gas-phase dissociative electron attachment e⁻ + n-C6H14 → CH3CH2CH2CH2CH2 + CH3⁻, parent molecule: hexane by B2GP-PLYP-D3(BJ)//ωB97X-D3(BJ) (remark: not checked against measurements) => thermochemical threshold energy at 0 K 3.73 eV
NiAl(110) slab with one Ta atom substituted at the Ni site 0.2 Å below its Al/Ni-terminated surface by rev-vdW-DF2 => height of Ta above the clean surface's top atoms 0.14 Å, displacement of Ta from the lattice site 0.34 Å, distance from Ta to the nearest Al 2.64 Å, distance from Ta to the nearest Ni 2.82 Å, Bader charge of Ta -0.58 e, largest displacement of a host atom 0.19 Å
low quartz (SiO2), (H_i–O_i) defect complex, charge 0, spin 1/2, about C1 symmetry, nucleus: Si with 4 O at 1.60 to 1.61 Å, 2.9 Å from the atom with the most spin by DD-PBE0 on HSE06 geometries => net spin on the atom (in its Voronoi cell) -0.002 electrons
amorphous InGaZnO4 of low density (5.24 g/cm³), O atom (bonded to 2 In and 1 Zn; 2.88 Å from the defect) at an O vacancy (charge 0; the missing O was bonded to 2 In, 1 Ga and 1 Zn; nearest metals Ga at 1.6 Å, Zn at 1.7 Å, In at 2.5 Å, In at 3.2 Å and Ga at 3.8 Å) by LAK on r2SCAN geometries (remark: such values missed their lab check; a learned potential made the glass; the sign means little, as η is near 1) => quadrupole coupling C_Q of ¹⁷O 4.01 MHz
the reaction SiHCH2CHCH2* → SiCH2CHCH2* + H* on Si-terminated CoSi2(111) by harmonic transition-state theory on r2SCAN+rVV10//rev-vdW-DF2 (remark: the same calculation in rev-vdW-DF2 missed its lab check on barriers) => log10 of the forward rate constant in s⁻¹ (200 °C) 3.8, log10 of the forward rate constant in s⁻¹ (300 °C) 5.7, log10 of the forward rate constant in s⁻¹ (400 °C) 7.0, log10 of the backward rate constant in s⁻¹ (300 °C, per site at unit coverages) 2.4
Si(111) capped by a monolayer of F, one on each topmost Si, etch step (*Si)3Si• + Br2(g) → (*Si)3SiBr + Br(g) (the dangling bond taking Br from Br2), 1.15 nm² cell by rev-vdW-DF2//r2SCAN+rVV10 (remark: r2SCAN+rVV10 missed its lab check on barriers; no saddle was found; semilocal DFT tends to lower or remove radicals' barriers; the barrier from the intact adsorbed state is unknown) => overall barrier (largest rise from any state to a later one, desorption included) 0.30 eV
Ge dangling bond backed by two Si and one Ge near the interface of SiO2 on relaxed Si0.75Ge0.25(001), 1.4 Å into the Si0.75Ge0.25 from interface 1, total charge 0, reaction: Ge• + H2 → Ge-H + H by LC-ωPBE + transition-state theory with a kT/h prefactor (remark: one path at one site in one model; the released atom ends up bonded, not free; an end point may not be fully relaxed; the reactants have a lower arrangement; the same calculation in HSE06 missed its lab check) => log10 of the zero-point-corrected forward rate per second (at 125 °C) -0.8, log10 of the zero-point-corrected forward rate per second (at 400 °C) 5.0
the reaction TaCl5* + AlCl3* → AlCl4* + TaCl4* on Al-terminated Al3Ta(110) by optB88-vdW//rev-vdW-DF2 (remark: the same calculation in rev-vdW-DF2 missed its lab check; close to its periodic image, so may depend on the cell's size; the barrier may be too low, as DFT didn't follow the whole path) => activation barrier from the separately adsorbed reactants 0.65 eV
sapphire (Al2O3), F_O defect, charge -1, F relaxed off the site, like an interstitial beside a vacancy, no free-carrier scattering, 1e20 defects/cm³, 300 K, relaxation-time approximation by r2SCAN + T-matrix and Boltzmann transport (remark: this method missed its lab check on dopants that give free carriers; the defect's scattering is probably a little low) => phonon frequency (below which 50% of the heat is carried) 5.0 THz, phonon mean free path (below which 50% of the heat is carried) 33 nm
Zn substituting for W in free-standing monolayer 2H-WSe2 by dielectric-dependent range-separated hybrid r2SCAN => highest stable charge 1 e, lowest stable charge -2 e
interstitial F at the asymmetric 70° grain boundary (10 -6 -4 1)/(8 -6 -2 -9) in hcp Ru, site ranked 57 of 79 from the most stable by a learned potential, 0.99 solute atoms per nm² by r2SCAN (remark: it moved off that site as it relaxed) => shortest F-Ru distance 2.04 Å, Bader charge of the F solute -0.72 e, Voronoi volume of the F solute 12.4 Å³
an adlayer of NH on Si-terminated NbSi2(10-12), 1.53 nm² cell by rev-vdW-DF2 (remark: the surface itself rearranges) => work function (7.8 per nm²) 3.39 eV, mean Bader charge per adsorbate (7.8 per nm²) -1.39 e, work function (9.8 per nm²) 3.36 eV, mean Bader charge per adsorbate (9.8 per nm²) -1.40 e, work function (13.7 per nm²) 3.67 eV, mean Bader charge per adsorbate (13.7 per nm²) -1.42 e
pristine RuAl(110), surface Ru atom (bonded to H, 6 Al and 4 Ru, and to Si of the adsorbate; 0.1 Å above the adsorbate-free surface's top heavy atom) beside reacted SiHMe3 (split into C2H6Si (on Ru), H (on Ru) and CH3 (on Ru)), coverage 1.00 per nm² by RPBE ΔSCF on r2SCAN+rVV10 geometries (remark: its lab check passed, but had no case like this; other products may be lower) => core-level Ru 3d5/2 binding-energy shift (relative to the substrate's own line) 0.37 eV
Ga1 Sb1 (space group F-43m, no. 216), four-layer ABAB-stacked (hexagonal) inclusion on (111), both faces together by PBEsol on r2SCAN geometries (remark: not checked against measurements) => fault energy 93.4 mJ/m²
Al-doped monoclinic Hf0.5Zr0.5O2 (P21/c) with 6.25% of cation sites doped, charge-compensating O vacancies on 1.56% of O sites and uncompensated O vacancies on a further 1.56%, stress-free, one quasi-random Hf15Zr15Al2O62 cell by r2SCAN+rVV10 (remark: not checked against measurements) => shortest edge of the pseudocubic cell 5.099 Å, middle edge of the pseudocubic cell 5.164 Å, longest edge of the pseudocubic cell 5.268 Å
hydroxylated wurtzite ZnO(0001), with 5.6 bridging OH per nm², surface O atom (bonded to H and Zn, and to Al of the adsorbate; 0.7 Å above the adsorbate-free surface's top heavy atom) beside the adsorbed product of the step O-H* + AlCl3 → O-AlCl2* + HCl, coverage 0.92 per nm² by r2SCAN+rVV10 (remark: the slab has an unscreened polarization field; the product may have lower forms) => bond length O-H 0.96 Å, bond length O-Zn 2.04 Å, bond length O-Al (to the adsorbate) 1.78 Å
WO3 (space group P21/c), interstitial Ti by r2SCAN => Bader charge of the Ti atom (defect charge +4) 2.35 e
gas-phase dissociative ionization e⁻ + Ta(NtBu)(NEt2) → Ta(NEt2)⁺ (rearranged) + NtBu + 2 e⁻ by r2SCAN-D4//ωB97X-D3(BJ) (remark: not checked against measurements; a ground state's spin is unsure) => thermochemical threshold energy at 0 K 11.94 eV
bare Pt(111), reaction Hf(NMe2)4 → Hf(NMe2)3* + NMe2* (Hf(NMe2)4 = tetrakis(dimethylamido)hafnium), 1.07 nm² cell, gas at 10 Pa by transition-state theory on r2SCAN+rVV10 (remark: this method missed its lab check on sticking probabilities; a higher saddle may lie on the way; crowded by its periodic images; its electronic state is in doubt; with estimated vibrations) => log10 of the prefactor of the reaction from the adsorbed state in s⁻¹ (250 °C) 12.5, log10 of the rate constant of the reaction from the adsorbed state in s⁻¹ (250 °C) 4.0
bare anatase TiO2(101), ordered monolayer of the thiol C11H22S (R-SH → RS* + H*, R = undec-10-enyl, H* on a surface anion), 5.17 molecules per nm², 2 per cell by BEEF-vdW on rev-vdW-DF2 geometries (remark: not checked against measurements; protons moved, so the layer isn't quite the equation's product) => reaction energy per molecule (from the uncoated surface and the gas, negative if favourable) -0.87 eV
Al2 Au1 (space group Fm-3m, no. 225), chemical (antisite) disorder, long-range order parameter 0.74, where 1 is ordered and 0 random by PBEsol => shortest distance from Au to the nearest Au 2.73 Å, shortest distance from Au to the nearest Al 2.46 Å, shortest distance from Al to the nearest Al 2.60 Å
β-Si3N4 (space group P63/m), vacancy of Si, charge -3, spin 1/2, about Cs symmetry, nucleus: N with 2 Si at 1.65 to 1.66 Å, with the most spin by r2SCAN on HSE06 geometries (remark: in a test radical the isotropic part was over 25% off the all-electron value) => isotropic ¹⁴N hyperfine coupling a 47.1 MHz, axial ¹⁴N hyperfine coupling b (A∥ = a + 2b) 35.2 MHz
SiCl2F2(ads) → SiClF2(ads) + Cl(ads) on NiSi(111) with mixed Ni/Si termination by r2SCAN+rVV10//rev-vdW-DF2 (remark: not checked against measurements) => reaction energy (each species adsorbed separately) -1.51 eV
N vacancy in the near-interface region of Si3N4 on polar-face GaN, 3.9 Å into the GaN from interface 1, the Ga face, (0001), of GaN against Si3N4, at a site bonded to 4 Ga by HSE06 (remark: one site in one model; a metastable level; this method missed its lab check) => transition level above valence band of amorphous Si3N4 (+2/+1) -0.14 eV, transition level below conduction band of amorphous Si3N4 (+2/+1) 4.58 eV